Computed values

* Ge4Sn2S4TeSe (Cm), -1% biaxial strain in the (001) plane: r2SCAN (remark: doubtful: it relaxed to a cell whose proportions differ from the given one's by over 8%) average volume per atom 24 Å³ per atom
* orthorhombic Hf-Pd-Zn compound Hf₄PdZn (#65): GAM density of states within about 0.2 eV of the Fermi energy 0.425 states/eV per atom
* SnGeSeTe (R3m): WC reciprocal of the direction-averaged inverse hole effective mass 0.214 m₀
* tetragonal Zr-Ag compound Zr₂Ag₃ (#129): PBEsol lowest zone-centre optic mode frequency (negative when imaginary) 56.40 cm-1
* Ti2VCN2 (I4/mmm): PBEsol formation enthalpy -1.5 eV per atom
* orthorhombic La₂NiGe₃ (lanthanum nickel germanide) (#25): PBEsol density of states within about 0.2 eV of the Fermi energy 0.465 states/eV per atom, polycrystalline shear modulus in the Voigt-Reuss-Hill approximation 52.27 GPa, Hill-averaged Young's modulus 130.7 GPa, Drude plasma energy ħω_p averaged over directions 2.359 eV, orientation-averaged ρλ product 36.33 10⁻¹⁶ Ω m², ν_VRH 0.250
* VRu3B (Pm-3m): HSE06 calculated E_gap 0.0 eV
* hexagonal HfNiGe (hafnium nickel germanide) (#186): PET-OMat-S (machine-learned potential) average volume per atom 16 Å³ per atom